| compound | symmetry | case | functional | calculated lowest direct band-gap energy E_dir [eV] |
|---|---|---|---|---|
| trigonal LiZnAlF6 | P312 | - | GW (G0W0@PBEsol) | 10.33 |
| rhombohedral B2NP | R3m | biaxially strained by +1.5% in the (0001) plane | HSE06@PBE | 2.215 |
| SiGe | R-3m | +2% uniaxial strain along [11-20] | HSE03 | 1.064 |
| tetragonal C3Si | P-4m2 | biaxially strained by +2% in the (001) plane | HSE06 | 2.714 |